Computed values

SiHCl2 adsorbed on Si-terminated PtSi(011) (axes b < a < c) precovered with 3.8 CH2CHCH2 per nm², A = 1.58 nm² | rev-vdW-DF2 | shortest bond from adsorbate Si to surface Si 2.35 Å | longest Cl-Si bond length within the adsorbate 2.09 Å | Si-H bond length within the adsorbate 1.49 Å